* La2FeCo3Si4 (P-4m2): DFT-r2SCAN mean atoms-in-molecules (AIM) charge on La 1.52 e, mean atoms-in-molecules (AIM) charge on Fe -0.17 e, mean atoms-in-molecules (AIM) charge on Co -0.48 e, mean atoms-in-molecules (AIM) charge on Si -0.35 e
* Y2Pd3Al (P63/mmc): DFT-r2SCAN mean atoms-in-molecules (AIM) charge on Y 1.61 e, mean atoms-in-molecules (AIM) charge on Pd -1.42 e, mean atoms-in-molecules (AIM) charge on Al 1.04 e
* tetragonal LaFeNiSi2 (I-4m2, tetragonal): DFT-r2SCAN mean atoms-in-molecules (AIM) charge on La 1.52 e, mean atoms-in-molecules (AIM) charge on Fe -0.10 e, mean atoms-in-molecules (AIM) charge on Ni -0.52 e, mean atoms-in-molecules (AIM) charge on Si -0.45 e
* orthorhombic YFeC (Imma, orthorhombic): DFT-r2SCAN mean atoms-in-molecules (AIM) charge on Y 1.58 e, mean atoms-in-molecules (AIM) charge on Fe 0.11 e, mean atoms-in-molecules (AIM) charge on C -1.70 e